Simulation summary

Task: estimate the PBEsol ΔSCF on r2SCAN geometries result for Sc on Zr's site in monoclinic ZrO2 (P21/c) (charge -1, atom: Zr with 7 O at 2.01 to 2.30 Å, 3.9 Å from the defect) (remark: such values missed their lab check, which had only other elements).
Answer: core-level Zr 3d binding-energy shift (relative to the perfect crystal) -0.24 eV

Q: What does PBEsol ΔSCF on r2SCAN geometries give for the C_O-H_i complex in ordered Hf0.5Zr0.5O2 (Pc) (polar orthorhombic phase, Hf and Zr in alternate (001) planes, charge +3, on the O site with 2 Zr at 2.04 to 2.16 Å and 1 Hf at 2.13 Å, atom: Zr with 6 O at 2.01 to 2.28 Å, 1 H at 2.42 Å and 1 C at 2.54 Å, 2.3 Å from the defect) (remark: such values missed their lab check, which had only other elements)?
A: The core-level Zr 3d binding-energy shift (relative to the perfect crystal) is 0.82 eV.

Task: estimate the HSE06 ΔSCF result for a Zr atom (bonded to 1 H at 1.97 Å and 7 O at 2.03 to 2.38 Å; bonded to the added H; 1.0 Å into the orthorhombic Hf0.5Zr0.5O2 from the interface) at interstitial H (charge -1; 1.1 Å into the orthorhombic Hf0.5Zr0.5O2 from the interface) in a stack of orthorhombic Hf0.5Zr0.5O2(100) on amorphous SiO2 (remark: atoms' shifts narrowly missed their lab check; one small model of the interface; the alloy is an ordered stand-in).
Answer: core-level Zr 3d binding-energy shift (relative to the mean line inside the orthorhombic Hf0.5Zr0.5O2 without the defect) -0.72 eV

Task: estimate the r2SCAN ΔSCF on HSE06 geometries result for a Zr atom (bonded to 5 O at 2.05 to 2.42 Å; 2.4 Å from the defect's centre; 2.0 Å into the amorphous ZrO2 from the interface) at an O vacancy (charge +1; spin moment 1 μB; 3.1 Å into the amorphous ZrO2 from the interface) in a stack of amorphous ZrO2 on amorphous Al2O3 (remark: atoms' shifts narrowly missed their lab check; one small model of the interface; the mean of any spin-split line; includes a wider rearrangement of the stack).
Answer: core-level Zr 3d binding-energy shift (relative to the mean line inside the amorphous ZrO2 without the defect) -0.59 eV

Q: What does PBEsol ΔSCF on r2SCAN geometries give for interstitial H in ZrSiO4 (I41/amd) (charge -1, atom: Zr with 8 O at 2.13 to 2.29 Å, 4.1 Å from the defect) (remark: such values missed their lab check, which had only other elements)?
A: The core-level Zr 3d binding-energy shift (relative to the perfect crystal) is -0.52 eV.